Simulation summary

rev-vdW-DF2 run on N2O(ads) → NO(ads) + N(ads) on Mo(110) at a CH2CHCH2 precoverage of 2.7 nm⁻², simulation cell of 1.12 nm² in the surface plane finished: N-N distance in the transition state (breaking bond) = 1.82 Å, magnitude of the transition state's imaginary frequency (rigid slab) = 348 cm-1, net Bader charge on the adsorbate in the transition state = -1.81 e, zero-point correction to the forward barrier = -0.03 eV
rev-vdW-DF2 run on N2O(ads) → NO(ads) + N(ads) on Ru(0001) with 0.6 nm⁻² of preadsorbed para-cymene, 1.59 nm² cell, cymene: p-cymene finished: N-N distance in the transition state (breaking bond) = 1.64 Å, magnitude of the transition state's imaginary frequency (rigid slab) = 330 cm-1, net Bader charge on the adsorbate in the transition state = -1.25 e, zero-point correction to the forward barrier = -0.02 eV